single Ti adatom on 1L-MoTe2 by r²SCAN+rVV10 → distance to the nearest Te atom (at the easiest hop's saddle) 2.73 Å, height above the clean surface's outermost atom (at the easiest hop's saddle) 1.93 Å, Bader charge (at the easiest hop's saddle) 0.72 e, magnitude of its Hirshfeld spin moment (at the easiest hop's saddle) 2.70 μB